First-principles data

r²SCAN gives RhPtZn2 in Fm-3m a K0 of 200 GPa.
r²SCAN gives TaZnGa in P4122 a K0 of 173 GPa.
r2SCAN+rVV10 predicts that holmium oxychloride in P4/nmm has a K0 of 92 GPa.
r²SCAN predicts that NaLiTa2S4 in Pnnm has a K0 of 89 GPa.
r2SCAN+rVV10 gives KMgBi in P4/nmm a K0 of 24 GPa.
r²SCAN gives SrCa2TeO6 in P2_1/c (spin-unpolarized) a K0 of 108 GPa.
r²SCAN predicts that Ta2AlC MAX phase has a K0 of 208 GPa. In experiments on it, the bulk modulus is 251 GPa (MAX phase).
r²SCAN predicts that MgSn(CO3)2 in R-3 has a K0 of 92 GPa.